First-principles data

1. bromine-covered silicon (001) 2×1 surface, reaction H(g) + Br* → HBr(g) (abstraction by a radical) at a surface Si atom, surface cell area 2.36 nm²: HSE06-D3(BJ)//r²SCAN+rVV10 with a CCSD(T) cluster correction (remark: not checked against measurements) adsorption energy before reaction (negative if bound) -0.03 eV, reaction energy (from the separated reactants to the separated products) -0.29 eV, reaction energy (from the separated reactants to the adsorbed products, before desorption) -0.57 eV, desorption energy of the gaseous product 0.28 eV